First-principles data

Calculations on orthorhombic ScMnB3C (space group Pbam, orthorhombic) with r2SCAN yield a rigidity modulus of 189 GPa and a Young modulus of 445 GPa.
Calculations on orthorhombic Ca2Sc2O5 (space group Pnma, orthorhombic) with r2SCAN yield a ΔE_f of -3.50 eV atom⁻¹.
With r2SCAN, we obtain for orthorhombic FeNi2Pt2 (space group Cmmm, orthorhombic) a maximum on-site magnetic moment of 3.19 μ_B, a magnetization of 0.99 T, a magnitude of the spin polarization at the Fermi level of 56 % and an energy change from FM to the most stable non-FM ordering of 32 meV per magnetic atom.
With r2SCAN, we obtain for triclinic Mg3Au2Al5 (space group P-1, triclinic) a ΔE_f of -0.30 eV atom⁻¹.
Calculations on monoclinic BiSb2Se5 (space group C2/m, monoclinic) (treated as non-magnetic) with r2SCAN+rVV10 yield a ΔE_f of -0.29 eV atom⁻¹.
With diffusion Monte Carlo on cohesion (with LDA's fixed nodes), we obtain for Cs2SiF6 (space group Fm-3m) a cohesive energy E_coh from diffusion quantum Monte Carlo of 4.70 eV atom⁻¹.
Calculations on CoVWN4 (space group Ima2) with r2SCAN yield a D_calc of 7.78 g/cm3, a decomposition energy ΔE_d (compound minus competing phases) of 211 meV atom⁻¹, a cohesive energy (E_coh) of 5.60 eV atom⁻¹ and a D(E_F) of 0.29 per eV per atom.
Calculations on cubic Zn2CrO4 (space group Fd-3m, cubic) (double counting: following, kelvin: 600) with PBEsol+DMFT at 600 K yield a magnetic-ion share of the DOS at whichever edge of that gap has the smaller share of 66 %.
With r2SCAN, we obtain for tetragonal YFe (space group I41/amd, tetragonal) a maximum on-site magnetic moment of 2.66 μ_B, a magnetization of 0.00 T, a magnitude of the spin polarization at the Fermi level of 0.00 % and an energy change from FM to the most stable non-FM ordering of -62 meV per magnetic atom.
With r2SCAN+rVV10, we obtain for monoclinic CeScCdH7 (space group C2/m, monoclinic) a magnetic moment per atom of 0.00 μB per atom.
Calculations on monoclinic ordered In0.8Al0.2N (space group P21, monoclinic) with r2SCAN yield a ΔE_f of -0.39 eV atom⁻¹.
Calculations on the (110) surface of Zn2SeS (space group Pna21) with r2SCAN yield a specific surface energy of 0.44 J m⁻².